Computed values

La6NiGe2S14 (P3) was studied in DFT-r2SCAN, where its n(La 5d) per atom summed over filled states equals 1.7, its n(La 4f) per atom summed over filled states equals 0.2, its centroid of the occupied La 4f PDOS (E$_{VBM}$ = 0) equals -1.53 eV, its n(Ni 3d) per atom summed over filled states equals 8.5, its centroid of the occupied Ni 3d PDOS (E$_{VBM}$ = 0) equals -2.10 eV and its n(Ge 4s) per atom summed over filled states equals 1.2.